Computed values

Formula; Case; Functional; Remark; in-plane surface stress τ in the direction of the 7.23 Å cell vector (positive in tension) [N/m]; in-plane surface stress normal to the 7.23 Å lattice vector (positive = tensile) [N/m]; Absolute in-plane shear surface stress parallel to the 7.23 Å cell edge [N/m]
substrate-free ultrathin HfO2 film (polar orthorhombic Pmn21 parent phase, (110) orientation, 5 cation layers); Miller indices referred to a 3.4 × 5.1 × 3.8 Å cell, 1 HF adsorbed per 47 Å² surface cell on each side; r²SCAN+rVV10; not checked against measurements; 3.15; 3.19; 0.08